First-principles data

Me2NH on bare Pt(111), adsorbed without dissociation, 0.94/nm² by rev-vdW-DF2 => shortest adsorbate–surface N–Pt distance 2.15 Å